First-principles data

| Crystal | Space group | Functional | Result |
|---|---|---|---|
| monoclinic WTiMo2Se8 | Pm, monoclinic | PBE+D3(BJ) | avg. NN distance at the Se site (3 neighbors) 2.553 Å |
| orthorhombic Si8CGe7 | Amm2, orthorhombic | r2SCAN meta-GGA | D(E) averaged from about 0.4 eV below to about 0.4 eV above E_F 0.048 states/eV per atom |